DFT results

Compound	Space group	Functional	ΔHf [eV atom⁻¹]	experiment
CeAu₄Si₁₂	No. 204	r2SCAN	-0.11	-
CsRbPb₂Br₆	No. 6	r2SCAN+rVV10	-1.44	-
AgZnNb₃O₉	No. 9	r2SCAN	-2.40	-
β-ZrNI	-	rev-vdW-DF2	-1.51	-
Li₂TiCl₆	No. 162	r2SCAN	-1.89	-
Li₄SrBi₂Te	No. 123	r2SCAN+rVV10	-0.88	-
CaHSeI	No. 12	r2SCAN+rVV10	-1.25	-
CaCu2Si2	I4/mmm	r2SCAN+rVV10	-0.44	-
NbOBr₃	No. 40	r2SCAN+rVV10	-1.47	NbOBr3 (phase not stated): formation enthalpy = -179.3 kcal/mol, or -1.555 eV/atom (298 K)
LaIrGe₃	No. 107	r2SCAN	-0.77	-
MgCuP	No. 62	r2SCAN	-0.51	-
CsSnI₂Cl	No. 62	r2SCAN+rVV10	-1.27	-
AlSiS4	I-4	r2SCAN	-0.70	-
beta-V₂O₅	-	r2SCAN+rVV10	-2.49	V2O5 (Pmmn): formation enthalpy = -380.6 kcal/mol (298 K)
CsCl-type RuSi	-	PBE	-0.63	RuSi (phase not stated): formation enthalpy = -84.5 kJ/mol (298 K)
Ta₂MoTc	No. 225	PBE	-0.34	-
TeBr₂Cl₂	No. 121	r2SCAN+rVV10	-0.60	-
ScMo2GaB4	Pmmm	r2SCAN	-0.52	-
3R-TaS₂	-	vdW-DF-cx	-1.13	TaS2 (hexagonal): formation enthalpy = -354 kJ/mol, or -1.223 eV/atom (298 K)
NbAl₃B₈	No. 191	PBEsol	-0.20	-
CdReCO₆	No. 2	r2SCAN	-1.53	-
NaCa₃SiSb	No. 26	r2SCAN	-0.71	-
LuYPtAg	No. 216	r2SCAN	-0.83	-
NbHS2	P63/mmc	rev-vdW-DF2	-0.93	-